Computed values

At the HSE level, tetragonal InO [I4/mmm] shows a calculated smallest direct band-gap energy E_g,dir of 1.64 eV and a calculated energy gap including spin-orbit interaction of 1.65 eV.

According to r²SCAN, orthorhombic ScRuZn [Imma] has an ε″ (interband, 0.5 eV) of 61, an ε″ (interband, 0.75 eV) of 42, an ε″ (interband, 1 eV) of 34, an ε″ (interband, 1.25 eV) of 33, an ε″ (interband, 1.5 eV) of 32 and an ε″ (interband, 2 eV) of 21.

According to r²SCAN, Ta4WRh [P4/mmm] has a density of states at the Fermi level with spin-orbit coupling of 0.59 per eV per atom and a cohesive energy with SOC of 7.39 eV/atom.

At the r²SCAN level, Ti3Pd2Pt3 [Immm] shows a resistivity × MFP, worst axis of 57.6 ×10⁻¹⁶ Ω m².

According to r2SCAN+U, orthorhombic CuMg2O3 [Immm] has a largest local spin moment inside an integration sphere of 0.68 Bohr magnetons.

At the r²SCAN level, orthorhombic CoRuSi [Pnma] shows a N(E_F) of 0.44 per eV per atom.

At the r2SCAN+rVV10 level, tetragonal Rb2(N3)I [P4/mbm] shows a rubidium 4p occupation number per atom of 6.0, a rubidium 4p band centre (filled states only, valence band top at zero) of -9.70 eV, a nitrogen 2p occupation number per atom of 3.3, a nitrogen 2p band centre (filled states only, valence band top at zero) of -3.94 eV, an iodine 5p occupation number per atom of 5.7 and an iodine 5p band centre (filled states only, valence band top at zero) of -0.84 eV.

According to r2SCAN+rVV10, K4HCl2F [P2/m] has an electron effective mass along [010] of 0.86 m_0, an electron effective mass at 8° from the normal to the ab plane of 1.0 m_0 and a m_e* at 8° from a of 1.2 m_0.